1. NdAlGe [No. 109]: HSEsol ΔHf -0.82 eV atom⁻¹